| formula | symmetry | system | method | remark | result |
|---|---|---|---|---|---|
| the first intermediate in the aqueous cleavage of the Si-N bond of Si(OSiH3)2(NH2)-NHSiH3 (a cluster model of silicon oxynitride) by water (helped by H3PO4) | - | 3 further explicit waters, etchant at 1 mol/L, associative path; at this point: adduct | B3LYP-D4/C-PCM | - | Si–N_LG distance (LG: leaving group) 1.718 Å |
| YPd2Ga | Pnma | r2SCAN structure, axes c < b < a | HSE06 | - | areal ballistic conductance for transport normal to the (111) plane 0.452 ×10¹⁵ S/m² |
| β-Si$_{3}$N$_{4}$ | - | carbon-oxygen pair (C$_\text{Si}$–O$_\text{i}$), charge -1, spin 1/2, about C1 symmetry, nucleus: N with 3 Si at 1.73 to 1.75 Å, 2.75 Å from the atom with the most spin | PBEsol on HSE06 geometries | this charge is never the stable one | ¹⁴N isotropic hyperfine coupling constant 2.52 MHz; axial part b of the ¹⁴N hyperfine interaction (A∥ = a$_{iso}$ + 2b) 1.85 MHz; quadrupolar coupling constant C$_{Q}$ for nitrogen-14 -2.12 MHz; spin-up minus spin-down electron count in the atom's Voronoi cell 0.032 electrons |
| Si-Si bond cleavage in Si(SiH$_{3}$)$_{2}$F-SiH$_{3}$ (a cluster model of silicon) by F⁻ in aqueous solution | - | microsolvated by 3 extra waters, 1 mol/L etchant, associative route | LC-ωPBE-D3(BJ)/SMD//B3LYP-D4 | this method missed its lab check | reactant-complex free energy at 25 °C, referenced to the free reactants 30.8 kJ/mol; relative free energy ΔG of the adduct IM1 at 25 °C (separated reactants taken as zero) 14.3 kJ/mol; Gibbs free energy of the second intermediate (bond cleaved, new group on the central atom) relative to the separated reactants at 25 °C 86.5 kJ/mol; relative Gibbs energy of TS3 at 25 °C (Si-O bond formation and H transfer, separated reactants = 0) 95.3 kJ/mol; G(product complex) − G(separated reactants) at 25 °C -69.3 kJ/mol |
| a-Ga-Zn-O (cation ratio Ga:Zn = 1:1) | - | O atom (bonded to 2 Ga and 1 Zn; 3.27 Å from the defect) at an O vacancy (charge +2; the missing O was bonded to 1 Ga and 3 Zn; nearest metals Zn at 2.0 Å, Zn at 2.3 Å, Zn at 2.5 Å, Ga at 3.2 Å and Ga at 3.2 Å) | LAK on r²SCAN geometries | such values missed their lab check; a learned potential made the glass; includes a lasting rearrangement of the glass | ¹⁷O quadrupolar coupling constant C_Q 6.44 MHz |
| substitutional As at the Al site 4.4 Å below the Al/Ir-terminated IrAl(110) surface | - | - | r²SCAN+rVV10 on rescaled rev-vdW-DF2 geometries | the same calculation in rev-vdW-DF2 missed its lab check on pure metals | formation energy of substitutional As at the Al site relative to AsH$_{3}$(g) − 3/2 H$_{2}$(g) and Al(s) 3.17 eV |
| m-ZrO$_{2}$ | - | carbon interstitial, defect charge of +2 | r²SCAN | such values missed their lab check | O 1s initial-state CLS (binding-energy scale, perfect-crystal reference) of one atom at a distance of 4.4 Å from the defect centre 0.63 eV |
| Si0.5Ge0.5(100)-(2×1), with one H on each dimer atom | - | band of the bend of GeH bonded to Ge and two Si (2 modes per cell) at the reacting site before the step Si-H* + Hf(NMe2)4 → Si-Hf(NMe2)3* + HNMe2, 1.2 nm² cell | PBEsol | one random arrangement of the alloy | harmonic vibrational frequency (intensity-weighted average) 538 cm^-1 |
| Si | - | gold-carbon pair (Au$_\text{Si}$–C$_\text{Si}$), charge -1, spin 1, about C3v symmetry, nucleus: Si with 4 Si at 2.35 to 2.38 Å, 5.51 Å from the atom with the most spin, mean of 3 alike | HSE06 | the isotropic part lacks core polarization | ²⁹Si isotropic hf coupling (A$_{xx}$ + A$_{yy}$ + A$_{zz}$)/3 -4.51 MHz; b(²⁹Si) (A∥ = a + 2b) -0.50 MHz |
| bare (010) surface of NiSi (space group Pnma, b < a and b < c) | - | Si atom (bonded to 2 H and N, and to Ni of the surface) of intact adsorbed trisilylamine, 0.89 nm⁻² coverage | RPBE ΔSCF on r²SCAN+rVV10 geometries | its lab check passed, but had no case like this; the thin slab distorts; the surface is metastable, as it has a lower form; partly dissociated, with a bond stretched by over 18%; at best metastable, as a reacted form is lower | Si 2p3/2 BE (vs. E$_{F}$, one-point calibration to experiment) 100.63 eV; Si 2p3/2 relative binding energy (substrate line set to zero) 0.95 eV |
| ordered Hf$_{0.5}$Zr$_{0.5}$O$_{2}$ | Pc | aluminum-vacancy pair (Al$_\text{Zr}$–V$_\text{O}$), polar o-phase, (001) planes stacked Hf/Zr/Hf/Zr, q = -1, O site with 2 × d(Hf–O) of 2.12–2.24 Å and 2 × d(Zr–O) of 2.15–2.26 Å | r²SCAN | such values missed their lab check | O 1s initial-state CLS (binding-energy scale, perfect-crystal reference) of one atom at a distance of 3.0 Å from the defect centre -0.31 eV; O 1s initial-state CLS (binding-energy scale, perfect-crystal reference) of one atom at a distance of 3.1 Å from the defect centre -0.10 eV; O 1s initial-state CLS (binding-energy scale, perfect-crystal reference) of one atom at a distance of 3.3 Å from the defect centre 0.03 eV; O 1s initial-state CLS (binding-energy scale, perfect-crystal reference) of one atom at a distance of 3.5 Å from the defect centre -0.12 eV; O 1s initial-state CLS (binding-energy scale, perfect-crystal reference) of one atom at a distance of 3.7 Å from the defect centre -0.10 eV |
| Ge-O bond breaking by NH$_{3}$(aq) in GeO$_{2}$ modeled as a Ge(OH)$_{3}$-OGe(OH)$_{3}$ cluster | - | microsolvated by 3 extra waters, 1 mol/L etchant, associative route | ωB97M-V/SMD//B3LYP-D4 | this method missed its lab check | free energy of adduct intermediate IM3 with respect to the isolated reactants at 25 °C 34.9 kJ/mol; ΔG(isolated reactants → Ge–O cleavage TS4) at 25 °C 36.5 kJ/mol; G(product complex) − G(separated reactants) at 25 °C 9.7 kJ/mol |
| gas-phase DEA reaction RuOI$_{2}$ + e⁻ → RuOI⁻ + I | - | - | CCSD(T)//ωB97X-D3(BJ) | not checked against measurements; some of this molecule's thresholds have a large triples correction; a ground state's spin is unsure | thermochemical threshold E$_{th}$(0 K) 0.01 eV |
| initially clean monoclinic HfO$_{2}$(-111) with 5.3 HCl per nm² adsorbed | - | cell area 1.31 nm² | r²SCAN+rVV10 | a rebuilt layer, which a real surface needn't reach; from a provisional projection | mean Cl-Hf ICOHP for added Cl bonded to 2 Hf -3.22 eV; ICOBI-derived mean bond order of Cl–Hf bonds formed by added Cl having 2 Hf in the first coordination shell 0.48 |
| gaseous MoF3 | - | name: molybdenum trifluoride | binary-encounter-Bethe (BEB) theory on Hartree-Fock orbitals with an ωB97M-V threshold | not checked against measurements; Hartree-Fock's electronic state may differ from DFT's | maximum total ionisation cross section by electron impact 6.75 Å²; E(σ$_{max}$) for electron-impact ionization 113 eV |
| polar orthorhombic (Pca21) ZrO2 with Ge on 6.25% of the cation sites | - | (001) film at 0% biaxial strain, one quasi-random Zr30Ge2O64 cell, lowest unconstrained path found for polarization reversal in 32 formula units | r²SCAN+rVV10 | not checked against measurements | polarization switching barrier 6.5 meV per formula unit |
| reaction CrCl⁺(g) → Cr(g) + Cl⁺(g) | - | - | ωB97M-V//ωB97X-D3(BJ) | not checked against measurements | dissociation energy (T = 0 K) 8.71 eV |
| amorphous InGaZnO$_{4}$ with a low mass density of 5.53 g cm⁻³ | - | O atom (neighbours Ga at 1.82 Å (which has 4 O), Zn at 1.98 Å (5 O), In at 2.14 Å (4 O); 2.4 Å from the defect) at an O vacancy (charge 0; the missing O was bonded to 1 In and 2 Ga; nearest metals Ga at 1.6 Å, In at 1.7 Å, Ga at 2.5 Å, Zn at 3.0 Å and Ga at 3.5 Å), 1 eV broadening, energies calibrated against the measured ZnO peak | r²SCAN with a full core hole | such values missed their lab check; a learned potential made the glass | O K-edge absorption onset at a cross section of 0.25 Mb 531.77 eV; center of mass of the O K-edge XAS spectrum between 528 and 548 eV 538.28 eV; position of the only O K-edge absorption peak 535.1 eV |
| low quartz (SiO$_{2}$) | - | boron substitutional on silicon, total magnetic moment 2 μB for q = +1 and 1 μB for q = 0, metastable configuration at q = +1 | r²SCAN | the same atoms are lower as another defect; one charge would lose its carrier to a band; such values missed their lab check | structural relaxation energy of the q = 0 state from the atomic positions of the q = +1 state 0.55 eV |
| CH$_{3}$CH(CH$_{3}$)NH$_{2}$(ads) → CH$_{3}$CH(CH$_{3}$)NH(ads) + H(ads) on Al-terminated θ-phase CuAl$_{2}$(001) | - | - | harmonic transition-state theory on r²SCAN+rVV10//rev-vdW-DF2 | the same calculation in rev-vdW-DF2 missed its lab check on barriers | log10 of the forward rate constant in s⁻¹ at 200 °C 5.4; log10 of the forward rate constant in s⁻¹ at 300 °C 6.7; log10 of the forward rate constant in s⁻¹ at 400 °C 7.7; base-10 logarithm of the per-site reverse rate constant in s⁻¹ at 300 °C and unit coverages 1.3; log10 of the reaction probability per incident gas molecule at 300 °C -0.2 |
| production of OH⁻ plus C(OH) by dissociative attachment of a free electron to vapor-phase C(OH)$_{2}$ | - | - | B2GP-PLYP-D3(BJ)//ωB97X-D3(BJ) | not checked against measurements | thermochemical threshold E$_{th}$(0 K) 2.84 eV |
| O dangling bond (backed by one Si) with added H near the interface of SiO2 on Si(001) (model 2) | - | in the amorphous SiO$_{2}$, 3.8 Å away from interface 2 | r²SCAN | one site in one model; its depth differs with its charge; a lower structure may be missing; the same calculation in HSE06 missed its lab check | binding energy (positive if bound) relative to interstitial H 5.3 Å into the amorphous SiO2 (Fermi level at the VBM of Si) 3.60 eV; binding energy (positive if bound) relative to interstitial H 5.3 Å into the amorphous SiO2 (Fermi level at mid-gap of Si) 3.60 eV; binding energy (positive if bound) relative to interstitial H 5.3 Å into the amorphous SiO2 (Fermi level at the CBM of Si) 3.29 eV |
| aqueous acid attack by H$_{3}$O⁺ on cluster-modeled SiO$_{2}$ (Si(OH)$_{3}$-OSi(OH)$_{3}$) with hydrolytic Si-O bond rupture | - | 3 additional explicit waters, etchant concentration 1 mol/L, associative mechanism, alternative to the lowest-energy path located | PBE0-D3(BJ)/SMD//B3LYP-D4 | this method missed its lab check; probably too high, as the hydronium must stay beside the bond | maximum Gibbs energy rise from the reactants or any minimum to a later transition state at 25 °C 90.4 kJ/mol |
| lone silicon adatom on otherwise adsorbate-free β-Mo$_{2}$N(001) | - | - | RPBE | not checked against measurements | E$_{ads}$ (vs. isolated atom, negative = bound) -4.954 eV |
| bare molybdenum(110) | - | reaction Mo(cht)(CO)3 → Mo(cht)(CO)2* + CO* (Mo(cht)(CO)3 = tricarbonyl(cycloheptatriene)molybdenum) at a full inhibitor layer of butanethiol (bound by BuSH → C4H9S* + ½ H2; 5.9 per nm²), A = 1.54 nm², P = 10 Pa | transition-state theory on r²SCAN+rVV10 | not checked against measurements; from a constrained structure, not a true saddle; the final products' energy is unknown; the inhibitors move aside, over an unknown barrier; the top may be a constrained point on the way into the layer; with estimated vibrations | log10 of the site-normalised net rate (s⁻¹) at 150 °C, parallel reactions not considered -69.2; log10 of the site-normalised net rate (s⁻¹) at 250 °C, parallel reactions not considered -56.8; log10 of the site-normalised net rate (s⁻¹) at 350 °C, parallel reactions not considered -48.4 |
| aluminum-doped HfO$_{2}$ in the polar Pca2_1 phase, Al on 12.5% of cation sites with compensating V_O on 3.12% of O sites | - | (001) layer strained biaxially by -2%, random alloy modelled by a single Hf$_{28}$Al$_{4}$O$_{62}$ SQS, no domain walls, long axis as 1 and polarization direction as 3, fluorite taken as the nonpolar reference | r²SCAN+rVV10 | not checked against measurements; a more distorted form of the stress-free polar phase is lower | d$_{33}$,f along the film normal -4.43 pm/V |
| RuSi | Pm-3m | ruthenium vacancy | PBEsol | the same calculation in r2SCAN missed its lab check on diffusion in compounds | migration barrier 4.08 eV; diffusion activation energy Q, E$_{f}$ + E$_{m}$, stoichiometric composition at 300 °C 4.92 eV |
| production of O$_{2}$CH⁻ plus HfCl$_{3}$ by dissociative attachment of a free electron to vapor-phase HfCl$_{3}$(O$_{2}$CH) | - | - | B2GP-PLYP-D3(BJ)//ωB97X-D3(BJ) | not checked against measurements | thermochemical threshold E$_{th}$(0 K) 2.22 eV |
| (2×1) reconstruction of clean Ge(001) | - | band of the umbrella of SiH3 bonded to Si (one mode per cell) at the reacting site after the step Si2H6(g) → Si2H5* + H* (at neighbouring atoms of two dimers in one row (bare Ge and bare Ge)), simulation cell of 2.6 nm² | PBEsol | not checked against measurements; the product may have lower forms; rough, from few k-points | IR band intensity per simulation cell (sum over both field directions parallel to the surface) 550 km/mol |
| gas-phase DEA reaction LaHCl$_{2}$ + e⁻ → LaCl$_{2}$⁻ + H | - | - | r²SCAN-D4//ωB97X-D3(BJ) | not checked against measurements | thermochemical threshold E$_{th}$(0 K) 1.60 eV |
| dissociation of adsorbed CoH(PF$_{3}$)$_{2}$ into adsorbed Co(PF$_{3}$)$_{2}$ and H on the Co/Si-terminated CoSi(100) surface | - | - | harmonic transition-state theory on rev-vdW-DF2 | this method missed its lab check on barriers | log10 of the forward rate constant in s⁻¹ at 200 °C 8.9; log10 of the forward rate constant in s⁻¹ at 300 °C 9.7; log10 of the forward rate constant in s⁻¹ at 400 °C 10.3 |
| gaseous RuCl4 | - | name: ruthenium tetrachloride | ωB97M-V//ωB97X-D3(BJ) | a ground state's spin is unsure | Ru 4d character of the orbital vacated on vertical ionization 55 %; Cl 3p character of the orbital vacated on vertical ionization 44 %; root-mean-square (RMS) radius of the orbital from which the electron is removed in vertical ionization 1.8 Å |